Crystal; Symmetry; Functional; Result
tetragonal Ta6Ir5Ru3Al2; I4mm; PET-OMat-S (machine-learned potential); "shear modulus (Hill average) 89.79 GPa; Young's modulus (Hill average) 239.9 GPa; highest zone-centre vibration of the computed cell 346.9 cm⁻¹; Poisson's ratio (Hill average) 0.336; longitudinal speed of sound in a polycrystal 4.754 km/s; transverse speed of sound in a polycrystal 2.363 km/s"
BaZrN2; I-42d; PBEsol; "shear modulus (Hill average) 27.76 GPa; Young's modulus (Hill average) 75.21 GPa; elastic constant C11 183.1 GPa; elastic constant C12 68.09 GPa"
tetragonal Zr4Ag3; I4/mmm; PET-MAD-S 1.6 (machine-learned potential); "shear modulus (Hill average) 39.56 GPa; Young's modulus (Hill average) 104.4 GPa; elastic constant C11 129.3 GPa; elastic constant C12 85.06 GPa; elastic constant C13 82.45 GPa; elastic constant C33 113.1 GPa"
tetragonal Mg3WRh4; I4/mmm; MACE-MPA-0 (machine-learned potential); "shear modulus (Hill average) 63.88 GPa; Young's modulus (Hill average) 167.1 GPa; elastic constant C11 261.9 GPa; elastic constant C12 71.81 GPa; elastic constant C13 110.4 GPa; elastic constant C33 197.9 GPa"
monoclinic Na2LaYS4; P2/m; PET-OMat-S (machine-learned potential); "shear modulus (Hill average) 25.24 GPa; Young's modulus (Hill average) 62.81 GPa; Poisson's ratio (Hill average) 0.244; longitudinal speed of sound in a polycrystal 4.669 km/s; transverse speed of sound in a polycrystal 2.717 km/s; elastic Debye temperature 309.4 K"
trigonal ScTlGeBr6; P312; SevenNet-l3i5 (machine-learned potential); "shear modulus (Hill average) 4.61 GPa; Young's modulus (Hill average) 12.35 GPa; elastic constant C11 27.70 GPa; elastic constant C12 16.38 GPa; elastic constant C13 9.92 GPa; elastic constant C33 10.29 GPa"
V3Se2S2; Cm; MACE-MPA-0 (machine-learned potential); "shear modulus (Hill average) 52.70 GPa; Young's modulus (Hill average) 125.2 GPa; highest zone-centre vibration of the computed cell 328.8 cm⁻¹; energy of mixing from V3Se4 and V3S4 in the C2/m structure 24.28 meV/atom; Poisson's ratio (Hill average) 0.187; longitudinal speed of sound in a polycrystal 5.087 km/s"
orthorhombic ScAl2Te4; Imma; PET-MAD-S 1.6 (machine-learned potential); "shear modulus (Hill average) 21.97 GPa; Young's modulus (Hill average) 57.21 GPa; highest zone-centre vibration of the computed cell 294.2 cm⁻¹; Poisson's ratio (Hill average) 0.302; longitudinal speed of sound in a polycrystal 3.978 km/s; transverse speed of sound in a polycrystal 2.119 km/s"
monoclinic Ca2ZrSnP4; P2/m; MACE-MPA-0 (machine-learned potential); "shear modulus (Hill average) 36.06 GPa; Young's modulus (Hill average) 91.58 GPa; highest zone-centre vibration of the computed cell 284.2 cm⁻¹; Poisson's ratio (Hill average) 0.270; longitudinal speed of sound in a polycrystal 5.418 km/s; transverse speed of sound in a polycrystal 3.042 km/s"
monoclinic Zn2Si2AsP3; C2; PBEsol; "shear modulus (Hill average) 52.37 GPa; Young's modulus (Hill average) 131.1 GPa; energy of mixing from ZnSiP2 and ZnSiAs2 in the I-42d structure 4.110 meV/atom; Poisson's ratio (Hill average) 0.252; longitudinal speed of sound in a polycrystal 6.440 km/s; transverse speed of sound in a polycrystal 3.709 km/s"
Fr3KBrCl3; Amm2; HSE06; "shear modulus (Hill average) 6.07 GPa; Young's modulus (Hill average) 15.67 GPa; energy of mixing from Fr3KBr4 and Fr3KCl4 in the Cmmm structure 0.080 meV/atom; Poisson's ratio (Hill average) 0.291; longitudinal speed of sound in a polycrystal 2.216 km/s; transverse speed of sound in a polycrystal 1.202 km/s"
orthorhombic Li6Be3SiGe2; Imm2; SevenNet-l3i5 (machine-learned potential); "shear modulus (Hill average) 30.22 GPa; Young's modulus (Hill average) 79.30 GPa; highest zone-centre vibration of the computed cell 464.1 cm⁻¹; energy of mixing from Li2BeSi and Li2BeGe in the F-43m structure -3.538 meV/atom; Poisson's ratio (Hill average) 0.312; longitudinal speed of sound in a polycrystal 6.403 km/s"
trigonal LaScPd2Ga2; P-3m1; PET-MAD-S 1.6 (machine-learned potential); "shear modulus (Hill average) 26.81 GPa; Young's modulus (Hill average) 72.48 GPa; elastic constant C11 150.4 GPa; elastic constant C12 82.34 GPa; elastic constant C13 51.80 GPa; elastic constant C33 95.06 GPa"
tetragonal ordered GeTe0.5Se0.5; P4/mmm; r²SCAN+rVV10; "shear modulus (Hill average) 48.63 GPa; Young's modulus (Hill average) 114.4 GPa; Poisson's ratio (Hill average) 0.176"
monoclinic HfV2O6; C2/m; PBEsol; "shear modulus (Hill average) 37.24 GPa; Young's modulus (Hill average) 100.5 GPa; largest spin moment on one atom 0.760 μB; Poisson's ratio (Hill average) 0.350; longitudinal speed of sound in a polycrystal 5.635 km/s; transverse speed of sound in a polycrystal 2.709 km/s"
monoclinic TaNb2Mo2W; C2/m; PET-MAD-S 1.6 (machine-learned potential); "shear modulus (Hill average) 63.30 GPa; Young's modulus (Hill average) 168.1 GPa; highest zone-centre vibration of the computed cell 216.2 cm⁻¹; energy of mixing from TaNb2Mo3 and TaNb2W3 in the P2/m structure 3.067 meV/atom; Poisson's ratio (Hill average) 0.327; longitudinal speed of sound in a polycrystal 4.492 km/s"